crystal	system	method	remark	result
gallium nitride	complex formed by magnesium at the gallium position and beryllium at the gallium position, charge -1, spin 1/2, about C1 symmetry, nucleus: Ga with 4 N at 1.93 to 1.97 Å, 1.97 Å from the atom with the most spin	PBEsol on HSE06 geometries	-	⁶⁹Ga quadrupole coupling constant 4.94 MHz; atomic spin population (Voronoi partitioning) -0.001 electrons
AlCl2 on Rh(111) with 9.9 preadsorbed AlCl per nm²	1.01 nm² cell	optB88-vdW//rev-vdW-DF2	the same calculation in rev-vdW-DF2 missed its lab check on clean surfaces; an adsorbed state may be short-lived; it binds differently on the clean surface	adsorption energy relative to that on the clean surface (positive = destabilized) 1.44 eV
amorphous oxide of In and Ga in the atomic ratio 2:1	In atom (bonded to 6 O at 2.08 to 2.52 Å), defect-free, quenched sample 4	r²SCAN with semicore states	such values missed their lab check, which had only other elements; a learned potential made the glass	¹¹⁵In C_Q 336 MHz
gaseous CH3C(CH2)CH3	10 Pa in 100 Pa of N2	unimolecular rate theory on ωB97M(2)//PBE0-D3(BJ)	the same calculation in ωB97M-V missed its lab check on main-group rates; faster routes may be missing	log10 of the upper-bound overall first-order rate of one-step unimolecular decomposition in s⁻¹ at 100 °C -35.3; log10 of the upper-bound overall first-order rate of one-step unimolecular decomposition in s⁻¹ at 200 °C -24.3; log10 of the upper-bound overall first-order rate of one-step unimolecular decomposition in s⁻¹ at 300 °C -17.0; log10 of the upper-bound overall first-order rate of one-step unimolecular decomposition in s⁻¹ at 400 °C -11.9